Simulation summary

We ran GGA-PBEsol on a Cu dopant on an Ag site (Cu_Ag) in Y5Rh2Ag (Fmmm) (1/4 substitution) and found that its energy of substitution is 0.54 eV. We ran GGA-PBEsol on Fe substituting for Co in TiIrCo4 (F-43m) (1 in 16) and found that its energy of substitution is -0.14 eV. We ran r2SCAN meta-GGA on a S dopant on a N site (S_N) (site 2 of 4) in Hf3Zr5N8 (P-1) (1/16 substitution) (remark: doubtful) and found that its energy of substitution is 2.43 eV. When a Sr dopant on a La site (Sr_La) in a sheet of LaTlI (1/8 substitution) is calculated with HSE06 hybrid DFT (remark: doubtful: a reported test of magnetic order or of stability may not show what is said of it), the energy of substitution is 0.31 eV. When an Au dopant on a Mg site (Au_Mg) in MgAg2GeO4 (I-4) (1/4 substitution) is calculated with HSE06 hybrid DFT, the energy of substitution is 7.40 eV. When a Li dopant on a Pd site (Li_Pd) in kotulskite (PdTe) (P63/mmc) (1/16 substitution) is calculated with vdW-DF3-opt1, the energy of substitution is -0.93 eV. We ran r2SCAN meta-GGA on a Ca dopant on a Mg site (Ca_Mg) in MgTiZn6 (P4/mmm) (1/4 substitution) and found that its energy of substitution is 0.30 eV. We ran TM on a S dopant on an O site (S_O) (next to 1 Ge, 1 Hf and 1 Si) in HfGeSi2O8 (Cmm2) (1/16 substitution) (remark: doubtful: it includes the strain energy of another functional's geometry) and found that its energy of substitution is 4.64 eV. When Mo substituting for Hf in Hf2PdCu (P4/mmm) (1 in 16) is calculated with GAM (remark: doubtful: it includes the strain energy of another functional's geometry), the energy of substitution is 1.53 eV. When Pb substituting for Bi in PtBiSe (P213) (1 in 8) is calculated with GGA-PBEsol, the energy of substitution is -0.05 eV. When a Zn dopant on a Ga site (Zn_Ga) in HfFeCoGa (F-43m) (1/8 substitution) is calculated with HSE06 hybrid DFT, the energy of substitution is 1.51 eV. We ran optB88-vdW on a Bi dopant on a Pb site (Bi_Pb) (next to 4 S and 2 Se) in PbSnSSe (P2/m) (1/8 substitution) (remark: doubtful: it includes the strain energy of another functional's geometry) and found that its energy of substitution is 0.86 eV. When a Sn dopant on an In site (Sn_In) in Bi2Te3-type In2Te3 (1/14 substitution) is calculated with PET-OMAD-S (machine-learned potential) (remark: doubtful: it includes the strain energy of another functional's geometry), the energy of substitution is 0.07 eV. We ran r2SCAN meta-GGA on Al substituting for Mg (12-fold site) in Mg8LaZn4 (C2/m) (1 in 16) and found that its energy of substitution is -0.15 eV. When a Sb dopant on a Sn site (Sb_Sn) (next to 1 Ge, 1 Si and 2 Sn) in SnGe2Si4 (P1) (1/4 substitution) is calculated with DFT-LDA (remark: doubtful: it includes the strain energy of another functional's geometry), the energy of substitution is 0.45 eV. We ran HSE06 hybrid DFT on a Se dopant on a Sb site (Se_Sb) (next to 3 Al, 1 In and 2 Sb) in In2AlSb3 (P1) (1/18 substitution) (remark: doubtful: it includes the strain energy of another functional's geometry) and found that its energy of substitution is -0.54 eV.